DFT results

GdSeO3Cl in Pnma, (010) surface, 7.0 Å film; HISS; conduction band minimum below the vacuum level: 2.15 eV
tetragonal barium magnesium bismuth hydride BaMgBiH in P4/nmm; DFT-HSE06; unit-cell edge length a: 4.718 Å; unit-cell parameter c: 9.544 Å; mass per unit volume: 5.810 g/cm^3; average nearest-neighbour interatomic distance: 2.826 Å; min. internuclear distance: 2.690 Å
orthorhombic AgCNS in Pnnm, selenium substitutional on nitrogen, 12.5% Se substitution; DFT-r2SCAN; total spin magnetic moment of the cell: 1 μB; maximum local spin moment: 0.359 μB
tetragonal iron silver germanide Fe$_5$AgGe$_2$ in P-4m2, intermediate pair configuration; DFT-r2SCAN; shortest Ag–Ag distance: 3.971 Å
triclinic Sc$_2$BiSbTe$_6$ in P1, titanium substitutional on scandium (site 2 of 2), 1/6 substitution; rVV10; ΔE$_{sub}$: 1.80 eV
monoclinic NbW$_3$S$_7$Se in Cm, two-dimensional crystal, 1-layer-thick film; r2SCAN+D3(BJ); energy of cleavage: 0.48 J/m²
cubic Nb-Mo compound Nb$_3$Mo$_5$ in Im-3m, neutral molybdenum on the niobium site, 32 atoms per supercell; r2SCAN+SOC; DOS within ~0.4 eV of E$_F$: 0.538 states/eV per atom
cubic rubidium calcium cadmium fluoride Rb$_2$CaCdF$_6$ in Fm-3m, aluminum substitutional on cadmium, 1/4 substitution; rMS-RPBEl (remark: doubtful: it includes the strain energy of another functional's geometry); ΔE$_{sub}$: -1.59 eV